Computed values

## substitutional defect Br_Te in an unsupported 2H-MoTe2 sheet one monolayer thick
r²SCAN+rVV10 results
remark: a lower bound, as the guest's own compounds aren't counted; not checked against measurements
ΔHf(q = 0), Mo-rich, Br referenced to its elemental solid: 0.31 eV
ΔHf(q = 0), Te-rich, Br referenced to its elemental solid: 0.64 eV

## free-standing 2H-WS2 monolayer with an adsorbed Ag atom
rev-vdW-DF2 results
remark: not checked against measurements
formation enthalpy of the neutral defect with respect to fcc Ag: 2.18 eV

## substitutional Ir on the Pt site in freestanding 1T-PtS2 monolayer
rev-vdW-DF2 results
remark: a lower bound, as the guest's own compounds aren't counted; not checked against measurements
formation energy in charge state 0, Pt-rich conditions, with Ir in equilibrium with fcc Ir: 0.71 eV
formation energy in charge state 0, S-rich conditions, with Ir in equilibrium with fcc Ir: -0.28 eV

## vanadium on W's site beside a vacancy of Se in free-standing monolayer 2H-WSe2
r²SCAN+rVV10 results
remark: a lower bound, as the guest's own compounds aren't counted; not checked against measurements
energy of formation when neutral, tungsten-rich, taking vanadium from its bcc crystal: 1.77 eV
energy of formation when neutral, selenium-rich, taking vanadium from its bcc crystal: 0.95 eV

## O replacing B next to a vacant N site in a free-standing h-BN monolayer
r²SCAN+rVV10 results
remark: the same atoms are lower as another defect; not checked against measurements
formation energy when neutral (from O2 gas, α-B and N2 gas): 9.53 eV

## B at the P site of monolayer black phosphorus (free-standing)
DFT-HSE06 results
remark: not checked against measurements
formation energy when neutral (from α-B and black P): 0.77 eV
formation energy when neutral (with P from the monolayer itself and the rest from the elements): 0.78 eV

## Si on Se's site in free-standing monolayer 1T-PtSe2
DFT-HSE06 results
remark: a hybrid suits the metal reservoir poorly; a lower bound, as the guest's own compounds aren't counted; not checked against measurements
formation energy of the neutral defect under Pt-rich conditions, with μ_Si referenced to diamond-structure Si: 0.22 eV
formation energy of the neutral defect under Se-rich conditions, with μ_Si referenced to diamond-structure Si: 0.99 eV

## substitutional defect Sn_Mo in an unsupported 2H-MoSe2 sheet one monolayer thick
DFT-HSE06 results
remark: a lower bound, as the guest's own compounds aren't counted; not checked against measurements
neutral-state formation energy at Mo-rich chemical potentials, with alpha-phase tin as the Sn source: 4.67 eV
neutral-state formation energy at Se-rich chemical potentials, with alpha-phase tin as the Sn source: 2.36 eV

## substitutional defect Ge_Mo in an unsupported 2H-MoS2 sheet one monolayer thick
rev-vdW-DF2 results
remark: a lower bound, as the guest's own compounds aren't counted; not checked against measurements
formation energy of the neutral defect under Mo-rich conditions, with μ_Ge referenced to diamond-structure Ge: 5.22 eV
formation energy of the neutral defect under S-rich conditions, with μ_Ge referenced to diamond-structure Ge: 2.55 eV